DFT results

cubic gallium phosphide, Te$_\text{P}$-V$_\text{Ga}$ pair, charge -1, spin 1/2, about Cs symmetry, nucleus: Ga with 4 P at 2.35 to 2.38 Å, 2.35 Å from the atom with the most spin, mean of 2 alike
functional: PBEsol on HSE06 geometries
spin-up minus spin-down electron count in the atom's Voronoi cell: 0.012 electrons

wurtzite AlN (P63mc), Be on Al's site next to Y on Al's site, charge 0, spin 1/2, about C1 symmetry, nucleus: Y with 5 N at 2.13 to 2.87 Å, part of the defect, 2.19 Å from the atom with the most spin
functional: PBEsol on HSE06 geometries
spin-up minus spin-down electron count in the atom's Voronoi cell: 0.052 electrons

c-silicon, Au$_\text{Si}$-Sb$_\text{Si}$ pair, charge +1, spin 1/2, about Cs symmetry, nucleus: Si with 4 Si at 2.35 to 2.36 Å, 3.77 Å from the atom with the most spin, mean of 2 alike
functional: PBEsol on HSE06 geometries
remark: the ground state is unsure
spin-up minus spin-down electron count in the atom's Voronoi cell: 0.030 electrons

4H-silicon carbide, Cd$_\text{Si}$, 4H polytype, charge 0, spin 1, on the hexagonal site of Si, about Cs symmetry, nucleus: Cd with 4 C at 2.11 to 2.20 Å, part of the defect, 2.18 Å from the atom with the most spin
functional: DD-PBE0 on HSE06 geometries
spin-up minus spin-down electron count in the atom's Voronoi cell: 0.155 electrons

monoclinic zirconia, Nb$_\text{Zr}$-V$_\text{O}$ pair, charge 0, spin 1/2, on the O site with 4 Zr at a mean 2.21 Å, about C1 symmetry, nucleus: Zr with 6 O at 2.03 to 2.31 Å, 3.35 Å from the atom with the most spin
functional: HSE06 hybrid DFT
spin-up minus spin-down electron count in the atom's Voronoi cell: -0.004 electrons
l = 0 projected spin population in the atom's PAW sphere: -0.001 electrons
integrated d spin density inside the atomic PAW sphere: 0.001 electrons

hafnon (hafnium silicate), P$_\text{Si}$-Ti$_\text{Hf}$ pair, charge 0, spin 1/2, about C2v symmetry, nucleus: Si with 4 O at 1.63 Å, 3.5 Å from the atom with the most spin, mean of 2 alike
functional: PBEsol on HSE06 geometries
spin-up minus spin-down electron count in the atom's Voronoi cell: 0.002 electrons

anatase TiO2 (I41/amd), Ni on Ti's site, charge -1, spin 1/2, about D2d symmetry, nucleus: Ti with 6 O at 1.93 to 2.03 Å, 2.99 Å from the atom with the most spin, mean of 4 alike
functional: PBEsol on HSE06 geometries
spin-up minus spin-down electron count in the atom's Voronoi cell: 0.003 electrons

hexagonal lanthanum oxide, F$_\text{O}$-Ge$_\text{La}$ pair, charge -1, spin 1/2, on the O site with 4 La at a mean 2.39 Å, about C1 symmetry, nucleus: La with 7 O at 2.35 to 2.81 Å, 3.9 Å from the atom with the most spin
functional: PBEsol on HSE06 geometries
remark: this charge is never the stable one
spin-up minus spin-down electron count in the atom's Voronoi cell: 0.008 electrons

polar orthorhombic hafnium oxide (Pca2$_{1}$), Mg$_\text{Hf}$-Ta$_\text{Hf}$ pair, charge 0, spin 1/2, about C1 symmetry, nucleus: Hf with 7 O at 2.01 to 2.24 Å, 2.24 Å from the atom with the most spin
functional: HSE06 hybrid DFT
remark: this charge is never the stable one; the electron may be partly the host's own
spin-up minus spin-down electron count in the atom's Voronoi cell: -0.012 electrons
PAW-sphere p spin population of the atom: -0.001 electrons
integrated d spin density inside the atomic PAW sphere: -0.011 electrons

zinc-blende InP (F-43m), Ga on P's site, charge 0, spin 1, about C3v symmetry, nucleus: In with 4 P at 2.56 Å, 6.46 Å from the atom with the most spin, mean of 6 alike
functional: HSE06 hybrid DFT
remark: the ground state is unsure
spin-up minus spin-down electron count in the atom's Voronoi cell: 0.013 electrons
l = 0 projected spin population in the atom's PAW sphere: 0.002 electrons
PAW-sphere p spin population of the atom: 0.011 electrons
integrated d spin density inside the atomic PAW sphere: 0.004 electrons

α-alumina (R$\bar{3}$c), Ag$_\text{i}$, charge 0, spin 1/2, about C3 symmetry, nucleus: Ag with 2 Al at 2.17 to 2.41 Å and 6 O at 2.22 to 2.27 Å, part of the defect, 2.17 Å from the atom with the most spin
functional: PBEsol on HSE06 geometries
remark: this charge is never the stable one
spin-up minus spin-down electron count in the atom's Voronoi cell: 0.167 electrons

zinc-blende GaAs (F-43m), interstitial Co, charge +1, spin 1, about Td symmetry, nucleus: Co with 4 Ga at 2.57 Å and 6 As at 2.83 Å, part of the defect and with the most spin
functional: HSE06 hybrid DFT
spin-up minus spin-down electron count in the atom's Voronoi cell: 1.897 electrons
l = 0 projected spin population in the atom's PAW sphere: 0.010 electrons
PAW-sphere p spin population of the atom: 0.008 electrons
integrated d spin density inside the atomic PAW sphere: 1.873 electrons